Computed values

| Crystal | Case | Method | Result |
|---|---|---|---|
| pair of neutral Nb and Tc atoms in vacuum | μ < 0 if Tc is δ−, lowest-energy electronic solution found | scalar-relativistic r²SCAN | dipole at 0.3 Å internuclear separation 0.43 D; dipole at 0.35 Å internuclear separation 1.89 D; dipole at 0.4 Å internuclear separation 0.36 D; dipole at 0.45 Å internuclear separation 0.27 D; dipole at 0.5 Å internuclear separation -0.87 D; dipole at 0.6 Å internuclear separation -1.91 D |
| pair of neutral Li and W atoms in vacuum | μ < 0 if W is δ−, lowest-energy electronic solution found | scalar-relativistic r²SCAN | dipole at 0.125 Å internuclear separation -0.06 D; dipole at 0.15 Å internuclear separation -0.07 D; dipole at 0.2 Å internuclear separation -0.04 D; dipole at 0.25 Å internuclear separation 0.02 D; dipole at 0.3 Å internuclear separation 0.10 D; dipole at 0.35 Å internuclear separation 0.18 D |
| gaseous PMe2(OMe) | - | PBE0-D3(BJ) | dipole moment 0.67 D; energy of the highest occupied molecular orbital -6.37 eV; calculated ε_LUMO − ε_HOMO 6.25 eV; ZPE 308.5 kJ mol⁻¹; absolute entropy at 298 K (standard state) 361 J/(mol K); strongest infrared absorption peak, harmonic wavenumber 1122 cm⁻¹ |
| gaseous SiMe2(NMe2)2 | - | PBE0-D3(BJ) | dipole moment 0.07 D; energy of the highest occupied molecular orbital -5.99 eV; calculated ε_LUMO − ε_HOMO 5.73 eV; ZPE 628.7 kJ mol⁻¹; absolute entropy at 298 K (standard state) 477 J/(mol K); strongest infrared absorption peak, harmonic wavenumber 2971 cm⁻¹ |